Simulation summary

When EuSr in Cmmm is calculated with DFT (r2SCAN), the formation energy from the elements is 0.00 eV atom⁻¹.
We ran DFT-PBEsol on a sheet of CdGeI6 (+1.6% biaxial strain in its plane) and found that its E_vac − E_CBM is 5.68 eV.
When PdCoGeSi in P4mm is calculated with PET-OMat-S (machine-learned potential), the lowest ω_opt(Γ) (< 0 if imaginary) is 130.9 cm-1.
When TiNiGeV in Pmn21 is calculated with optB88-vdW, the average DOS within approximately ±0.2 eV of the Fermi level is 1.076 states/eV per atom.
When a two-dimensional crystal of GeTaVS6 (uniaxial ΔL/L0 = +1.5% along the in-plane direction orthogonal to a shortest lattice vector) is calculated with DFT (LDA), the mean NN distance is 2.361 angstrom, the z_max − z_min of the atomic positions is 2.747 angstrom, the minimum first-shell coordination distance d_min of Ge is 2.412 angstrom, the first-shell Ge bond distance (max.) is 2.437 angstrom and the in-plane transverse strain is -0.316 %.
We ran rev-vdW-DF2 on a two-dimensional crystal of WSe2 and found that its ionization potential is 5.33 eV.
We ran DFT (LDA) on ZnNi2O4 in Fd-3m and found that its largest single-site spin moment (m_max) is 0.708 Bohr magnetons.
We ran DFT-PBEsol on Sc2La2GeSi in I4mm and found that its cell parameter a is 4.294 angstrom, its c-axis lattice parameter is 15.98 angstrom, its density is 5.279 g cm⁻³ and its mean NN distance is 2.964 angstrom.
We ran PET-OMat-S (machine-learned potential) on TiZr3N4 in Pm-3m and found that its longitudinal sound speed in the polycrystalline material is 7.827 km s⁻¹, its transverse sound velocity vt of the polycrystalline aggregate is 4.389 km s⁻¹ and its Debye temperature from elastic constants is 642.2 K.
When Ga4YBN6 in P3m1 is calculated with MACE-MPA-0 (machine-learned potential) (remark: without LO-TO splitting), the top zone-centre optical mode is 998 cm-1.
When CuPtGe2 in Pnnm is calculated with RPBE, the average DOS within approximately ±0.2 eV of the Fermi level is 0.355 states/eV per atom.
When SnSi7 in Amm2 is calculated with DFT (LDA) (remark: doubtful: the gap is so narrow that the bands may be crossed or inverted), the theoretical energy gap is 0.12 eV.
When Ti3CaBa2O9 in Cmmm ([001]–[100] shear strain: +3.6%) is calculated with DFT-PBEsol (remark: doubtful: the result may have an error that comes from the set-up or the analysis), the me* is 0.55 m0.
We ran DFT-PBEsol on Cd4S2SeTe in Cm and found that its mean atomic volume is 27.6 Å3/atom.
We ran DFT-PBE on ZnSiO3 in Ibam (C2/c symmetry prior to optimization) and found that its density is 3.268 g cm⁻³, its mean NN distance is 1.700 angstrom, its cell parameter a is 9.453 angstrom, its b lattice parameter is 11.01 angstrom, its c-axis lattice parameter is 5.526 angstrom and its minimum Zn–neighbor distance d_min is 1.959 angstrom. Experiment gives ZnSiO3 (ilmenite, R-3) a density of 5.253 g/cm³ (X-ray density, powder X-ray diffraction).
We ran DFT (r2SCAN) on VMnSr2O5 in Ima2 and found that its largest single-site spin moment (m_max) is 4.170 Bohr magnetons.
When Al4ZnMgO8 in F-43m is calculated with DFT-PBE, the me* is 0.36 m0.
We ran DFT-PBEsol on Ga2Tl2SeTe3 in Cmcm and found that its formation energy from the elements is -0.40 eV atom⁻¹.
When CoWP in Pnma is calculated with WC, the average DOS within approximately ±0.4 eV of the Fermi level is 0.636 states/eV per atom.
We ran GW (G₀W₀@PBE) on cubic CsPbCl3 in Pm-3m (+1.6% biaxial strain in the (111) plane, other dimensions held) and found that its theoretical minimum direct band gap is 3.337 eV.
We ran DFT-PBE on La2Au4AgAl in R-3m and found that its mean atomic volume is 22.8 Å3/atom.
We ran DFT-PBE on SiC in Imm2 and found that its me* is 0.64 m0. When SiC (alpha, wurtzite, P63mc) is measured, the electron mass is 0.6 m_e (300 K).
We ran DFT (r2SCAN) on ZrTi2SrO6 in P4/mmm and found that its average DOS within approximately ±0.2 eV of the Fermi level is 0.486 states/eV per atom.
We ran SevenNet-0 (machine-learned potential) on ZrHfAl4C5 in R3m (remark: without LO-TO splitting) and found that its top zone-centre optical mode is 781 cm-1.